Computed values

When a Ga atom (bonded to 4 O; 3.90 Å from the defect) at an O vacancy (charge +2; the missing O was bonded to 2 Ga and 2 Zn; nearest metals Zn at 2.1 Å, Ga at 2.3 Å, Ga at 2.4 Å, Zn at 2.4 Å and Ga at 2.9 Å) in amorphous InGaZnO4 of low density (5.53 g/cm³) is calculated with LAK on r2SCAN geometries (remark: such values missed their lab check; a learned potential made the glass), the quadrupole coupling C_Q of ⁷¹Ga is -7.8 MHz.